First-principles data

Task: estimate the DFT-r2SCAN result for rock-salt ZrC (remark: without LO-TO splitting).
Answer: highest zone-center phonon 405 cm-1
As measured, ZrC (Fm-3m) has a zone-centre TO phonon of 13 THz, or 434 cm⁻¹ (zone-centre optical mode, TO and LO not distinguished).

Q: What does DFT-HSE06 give for W3Pt [P2/m]?
A: The theoretical band gap is 0.00 eV.

Q: What does mBEEF give for BaAu2Ga2 [I4/mmm] (+1.5% uniaxial strain along [001])?
A: The density of states within about 0.2 eV of the Fermi level is 0.519 states/eV per atom, the energy relative to the unstrained cell is 1.217 meV/atom and the uniaxial stress, positive in tension is 1.024 GPa.

Task: estimate the DFT-PBEsol result for ZnCAs2 [R-3m].
Answer: density of states within about 0.2 eV of the Fermi level 0.436 states/eV per atom and mean Fermi velocity 7.177 10⁵ m/s

Q: What does MS0 give for Ag8CuNi [Cmmm]?
A: The density of states within about 0.2 eV of the Fermi level is 0.314 states/eV per atom.

Task: estimate the PET-OMAD-S (machine-learned potential) result for ordered Hf0.5Zr1.5Cu [P4mm].
Answer: elastic constant C44 59.84 GPa, Poisson's ratio (Hill average) 0.339, longitudinal speed of sound in a polycrystal 4.292 km/s, transverse speed of sound in a polycrystal 2.118 km/s and elastic Debye temperature 267.2 K

Task: estimate the EAM (force field) result for Ta2WCu [Fm-3m].
Answer: volume 16.2 Å³/atom

Q: What does LDA (VWN) give for ordered Ta0.4Nb0.6N [P-6m2]?
A: The density of states within about 0.2 eV of the Fermi level is 0.097 states/eV per atom.